DFT results

| Crystal | System | Theory | Remark | Result |
|---|---|---|---|---|
| pristine anatase TiO2(101) | Br atom (bonded to H, and to Ti of the surface) of intact adsorbed HBr, surface concentration Γ = 0.86 nm⁻² | r²SCAN ΔSCF on r²SCAN+rVV10 geometries | not checked against measurements; at best metastable, as a reacted form is lower | core-level Br 3d5/2 binding-energy shift (relative to Br bonded to H in gaseous HBr) -0.58 eV; initial-state part of the Br 3d5/2 shift (relative to Br bonded to H in gaseous HBr) 0.97 eV; final-state (screening) part of the Br 3d5/2 shift (relative to Br bonded to H in gaseous HBr) -1.55 eV |
| Ir(111) (clean surface) | Br atom (bonded to Ti) of intact adsorbed TiBr4, surface concentration Γ = 0.98 nm⁻² | RPBE ΔSCF on r²SCAN+rVV10 geometries | not checked against measurements | core-level Br 3d5/2 binding-energy shift (relative to Br bonded to Ti in gaseous TiBr4, after adding the adsorbate-free surface's work function) -2.40 eV |
| bare TiSi2 (001) substrate (C54 phase) | Br atom (bonded to 2 Ti of the surface) of adsorbed atomic Br, surface concentration Γ = 0.64 nm⁻² | r²SCAN ΔSCF on r²SCAN+rVV10 geometries | not checked against measurements; the thin slab distorts; the surface is metastable, as it has a lower form; includes a rearrangement of the slab; a bond of the surface opens | core-level Br 3d5/2 binding-energy shift (relative to Br bonded to H in gaseous HBr, after adding the adsorbate-free surface's work function) -4.50 eV; initial-state part of the Br 3d5/2 shift (relative to Br bonded to H in gaseous HBr, after adding the adsorbate-free surface's work function) -0.81 eV; final-state (screening) part of the Br 3d5/2 shift (relative to Br bonded to H in gaseous HBr, after adding the adsorbate-free surface's work function) -3.69 eV |
| hydroxylated monoclinic HfO2(-111) surface (2.3 terminal OH/nm², 2.3 bridging OH/nm²) | Br atom (bonded to Hf of the surface; accepting an H bond from O) of reacted SiBr4 (split into Br3Si (on Hf and O) and Br (on Hf)), surface concentration Γ = 0.76 nm⁻² | HSE06 ΔSCF on r²SCAN+rVV10 geometries | not checked against measurements; other products may be lower | core-level Br 3d5/2 binding-energy shift (relative to Br bonded to Si in gaseous SiBr4) -3.56 eV |
| Ge(100)-(2×1), with one OH and one H on each dimer, and every OH on the same side of the row | Br atom (no bond to the surface; accepting 2 H bonds from O) of reacted HBr (split into Br (with no bond to the surface) and H (on O)), coverage 0.78 per nm² | PBEsol ΔSCF on r²SCAN+rVV10 geometries | not checked against measurements; other products may be lower | core-level Br 3d5/2 binding-energy shift (relative to Br bonded to H in gaseous HBr) -4.85 eV |
| (101) facet of SiO2 in the α-cristobalite phase capped with 4.9 NH2 per nm² | Br atom (no bond to the surface; accepting 2 H bonds from N) of reacted HBr (split into Br (with no bond to the surface) and H (on N)), surface concentration Γ = 0.61 nm⁻² | PBEsol ΔSCF on r²SCAN+rVV10 geometries | not checked against measurements; one of several forms of this termination; the surface is metastable, as it has a lower form; other products may be lower | core-level Br 3d5/2 binding-energy shift (relative to Br bonded to H in gaseous HBr) -5.82 eV |